C<sub>2</sub>O<sub>6</sub>V in P2<sub>1</sub>/c, at 300 K by r2SCAN+U → lattice contribution to the thermal conductivity parallel to a 4.9 W/(m K), κ<sub>ph</sub> ∥ b 1.8 W/(m K), LTC along the c-axis 4.0 W/(m K)